Calculated properties

gaseous BCl2Br, name: bromodichloroborane by ωB97M-V//ωB97X-D3(BJ) => vertical ionisation energy (VIE) 11.03 eV, IE_ad 10.79 eV
H-passivated diamond(111) with a single H on each top-layer C, band of the antisymmetric Si-C stretch of CH3 bonded to Si (mixed with the rock of CH3 bonded to Si; 2 modes per cell) at the reacting site after the step C-H* + SiMe3(NMe2) → C-SiMe3* + HNMe2, 0.9 nm² surface cell by DFT-PBEsol (remark: the product may have lower forms) => mean bond distance of the stretching bonds 1.902 Å
amorphous indium-zinc oxide (1:1 In:Zn), O atom (bonded to 2 In and 2 Zn; 2.93 Å from the defect) at interstitial H (charge +1; as a hydroxyl; nearest metals Zn at 2.2 Å, Zn at 2.4 Å, Zn at 2.5 Å, In at 2.6 Å and In at 2.7 Å) by HSE06 on r2SCAN geometries (remark: such values missed their lab check; a learned potential made the glass; includes a lasting rearrangement of the glass) => ¹⁷O quadrupole coupling constant (C_Q) 3.06 MHz
rutile SnO2, silicon-on-tin substitution, charge +1, spin 1/2, about C2v symmetry, nucleus: Sn with 6 O at 2.06 to 2.09 Å, 4.87 Å from the atom with the most spin, mean of 4 alike by DD-PBE0 on HSE06 geometries (remark: the isotropic part lacks core polarization) => ¹¹⁹Sn isotropic hyperfine parameter 10.1 MHz, A_dip(¹¹⁹Sn) (A∥ = A_iso + 2A_dip) -0.58 MHz
TiCl4 adsorbed on the Si-terminated C54 TiSi2(111) surface by rev-vdW-DF2 => shortest interfacial Ti–Si bond, adsorbate Ti to surface Si 2.52 Å, nearest-neighbour distance from adsorbate Ti to surface Ti 3.34 Å, shortest interfacial Cl–Ti bond, adsorbate Cl to surface Ti 2.56 Å, longest Ti–Cl bond in the adsorbed species 2.46 Å
perovskite phase of LaAlO3, (001) film, -2% epitaxial strain, I4/mcm structure by HSE06 on r2SCAN+rVV10 geometries (remark: not checked against measurements) => theoretical bandgap energy 4.60 eV
gaseous C2HF5, name: pentafluoroethane by CCSD(T)//ωB97X-D3(BJ) => vertical ionisation energy (VIE) 13.73 eV, IE_ad 12.18 eV
gas-phase dissociative electron attachment e⁻ + n-Si4H10 → SiH3SiHSiH2SiH3 + H⁻, parent molecule: tetrasilane by B2GP-PLYP-D3(BJ)//ωB97X-D3(BJ) (remark: not checked against measurements) => thermochemical threshold at 0 K 3.04 eV
adsorbate-free Cu(100) surface, ordered monolayer of the phosphonic acid C12H27O3P (R-PO(OH)2 → RPO3H* + ½ H2, R = dodecyl), 3.94 molecules/nm², 1 per cell by rev-vdW-DF2 (remark: this kind of calculation missed its lab check) => SAM thickness (uncoated surface's top atom to molecules' top atom, H atoms excluded) 13.4 Å
the reaction CCHCHCCHC* → CCHCHC* + CHC* on Rh(111) by harmonic transition-state theory on rev-vdW-DF2 (remark: this method missed its lab check on barriers) => 200 °C forward rate constant, log10(k/s⁻¹) -1.2, 300 °C forward rate constant, log10(k/s⁻¹) 1.5, 400 °C forward rate constant, log10(k/s⁻¹) 3.3, log10 of the reverse rate constant in s⁻¹ at 300 °C, per site at unit coverages 2.7
borophosphosilicate glass (BPSG) with 3 B and 2 P atoms per 14 Si atoms (Si28B6P4O75 cell), one CO molecule, most favorable site in one cell, center to nearest glass atom 2.86 Å before insertion, shortest contact after insertion 2.87 Å for C–O, no thermal motion by r2SCAN+rVV10 (remark: the glass is a bond-switching model) => guest harm. vib. freq. (highest, glass fixed) 2170 1/cm, 2nd highest guest harmonic frequency in the frozen-host approximation 210 1/cm, harmonic wavenumber ν̃ of the 3rd highest guest mode in a rigid glass matrix 140 1/cm, 4th highest harmonic frequency from the guest-only partial Hessian 100 1/cm, 5th highest harmonic frequency from the guest-only partial Hessian 80 1/cm, 6th highest harmonic frequency from the guest-only partial Hessian 60 1/cm
RhF6 on Si-terminated RhSi(011) (MnP prototype, axes b < a < c) by RPBE//rev-vdW-DF2 (remark: the same calculation in rev-vdW-DF2 missed its lab check on binding energies) => harmonic Gibbs free energy of adsorption at 10 Pa and 200 °C -4.25 eV, harmonic Gibbs free energy of adsorption at 10 Pa and 300 °C -4.02 eV, harmonic Gibbs free energy of adsorption at 10 Pa and 400 °C -3.78 eV
the gas-phase dissociation Mo(NtBu)(OH)2⁺ → Mo(NtBu)(OH)⁺ + OH by ωB97M-V//ωB97X-D3(BJ) (remark: not checked against measurements) => D(0 K) 4.45 eV
MoSi2 (I4/mmm, #139), suspended (001)-oriented film, 1.17 nm in thickness,, 9 atomic planes, Si termination top and bottom, bulk-truncated d12(Si–Mo) = 1.29 Å, 300 K, I ∥ [010] by DFT (r2SCAN) (remark: not checked against measurements) => ballistic conductance per unit width 3.39 G₀/nm, ballistic electrical conductance divided by cross-section area 0.224 ×10¹⁵ S/m², specific ballistic conductance (G/A) divided by its bulk value 2.07, electrical conductivity normalized to the bulk value for the same constant relaxation time 1.86
Si–N bond rupture upon H3PO4 attack on the silicon nitride model compound Si(OH)3-NHSi(OH)3 in aqueous media, 3 extra explicit H2O, [etchant] = 1 M, associative pathway by PBE0-D3(BJ)/SMD//B3LYP-D4 (remark: this method missed its lab check; the change with temperature is unreliable; ωB97M-V's Si-N barriers are far below those from measured etch rates) => log10 of the per-bond transition state theory rate in s⁻¹ at 80 °C in 1 M etchant 5.9, log10 of the per-bond transition state theory rate in s⁻¹ at 160 °C in 1 M etchant 5.0
hydroxyl-terminated α-Al2O3(0001) (15.3 μ-OH/nm²), band of the Hf-O stretch of O bonded to C and Hf (mixed with the motion of the slab's own bonds; one mode per cell) at the reacting site after the step O-H* + Hf(OMe)4 → O-Hf(OMe)3* + MeOH, 1.4 nm² surface cell by DFT-PBEsol (remark: the product may have lower forms) => mean bond distance of the stretching bonds 2.018 Å
rupture of the Si–N linkage upon OH⁻ attack on Si(NH2)2F–NHSiH3 (a molecular model of silicon nitride) in aqueous media, no further explicit waters, etchant at 1 mol/L, associative path by r2SCAN-D4/SMD//B3LYP-D4 (remark: this method missed its lab check; with so few waters the separated reactants lie too high, so the etchant seems too reactive; ωB97M-V's Si-N barriers are far below those from measured etch rates) => Gibbs free energy of activation ΔG‡ at 25 °C for the greatest climb from the reactants or any previously reached minimum 65.1 kJ mol⁻¹, log10 of the per-bond transition state theory rate in s⁻¹ at 25 °C in 1 M etchant 1.4
aq. reaction producing CH3COOH + SiHF(OH)(GeH3) from CH3C(O)OOH + SiH2F(GeH3), 1 M undissociated species in pure water, implicit solvent only by r2SCAN-D4/SMD//B3LYP-D4 (remark: checked against only a few measurements) => change in Gibbs energy on reaction at 25 °C -430.6 kJ mol⁻¹
low-density amorphous structure of InGaZnO4 at 5.53 grams per cubic centimetre, O atom (bonded to 2 In and 1 Ga; 3.99 Å from the defect) at an O vacancy holding two H (charge 0; as two H on metals; the missing O was bonded to 1 Ga and 2 Zn; nearest metals Zn at 1.7 Å, Ga at 2.2 Å, Zn at 2.6 Å, Zn at 3.3 Å and Ga at 3.7 Å) by DFT (r2SCAN) (remark: such values missed their lab check; a learned potential made the glass; includes a lasting rearrangement of the glass) => ¹⁷O quadrupole coupling constant (C_Q) 5.95 MHz, electric field gradient asymmetry parameter 0.17
the third transition state in the aqueous cleavage of the Si-N bond of SiH(NH2)2-NHSiH3 (a cluster model of hydrogen-rich nitride or polysilazane) by HF with H3O⁺, 3 further explicit waters, etchant at 1 mol/L, its parts already together, associative path; at this point: 3 H transfers by B3LYP-D4/C-PCM => silicon–nitrogen separation along the bond to the leaving group 1.836 Å, magnitude of the imaginary vibrational frequency 323 1/cm
amorphous indium-gallium oxide (1:1 In:Ga), Ga atom (bonded to 5 O; 3.82 Å from the defect) at an O vacancy holding one H (charge -1; as H on metal; the missing O was bonded to 1 In and 2 Ga; nearest metals Ga at 1.9 Å, Ga at 2.1 Å, In at 2.2 Å, In at 3.5 Å and Ga at 3.7 Å) by DFT (r2SCAN) (remark: not checked against measurements; a learned potential made the glass; metals trap two of the electrons, and in HSE06 such forms are almost never as stable as charge +1; without the cell's charged background, about 0.2 eV higher per unit of positive charge; with the core hole its sign may differ) => Ga 1s binding energy shift in the initial-state approximation, relative to the Ga mean in the pristine film -0.49 eV, initial-state Ga 1s core-level shift (CLS) from the same atom's binding energy in the pristine structure -0.31 eV
bond-breaking step that turns adsorbed CH2 into adsorbed CH plus hydrogen adatom on Al/Ir-terminated IrAl(110) by harmonic transition-state theory on r2SCAN+rVV10//rev-vdW-DF2 (remark: the same calculation in rev-vdW-DF2 missed its lab check on barriers) => 200 °C forward rate constant, log10(k/s⁻¹) 7.5, 300 °C forward rate constant, log10(k/s⁻¹) 8.5, 400 °C forward rate constant, log10(k/s⁻¹) 9.2, log10 of the reverse rate constant in s⁻¹ at 300 °C, per site at unit coverages 4.7
Ni(CH2CCH2)_ads → Ni_ads + CH2CCH2_ads step on the Si-terminated NiSi2(111) surface by harmonic transition-state theory on rev-vdW-DF2 (remark: this method missed its lab check on barriers; the saddle has no imaginary mode on a rigid slab) => 200 °C forward rate constant, log10(k/s⁻¹) 9.9, 300 °C forward rate constant, log10(k/s⁻¹) 10.4, 400 °C forward rate constant, log10(k/s⁻¹) 10.8, log10 of the reverse rate constant in s⁻¹ at 300 °C, per site at unit coverages 7.9
CaNi2Ge2 (I4/mmm, #139) by RPBE (remark: not checked against measurements) => resistivity–mean free path product for transport along a, constant-λ approximation 9.43 ×10⁻¹⁶ Ω m², c-axis ρ₀λ figure of merit in the constant-mean-free-path approximation 11.7 ×10⁻¹⁶ Ω m², direction-averaged ρ₀λ product (constant mean free path approximation) 10.1 ×10⁻¹⁶ Ω m²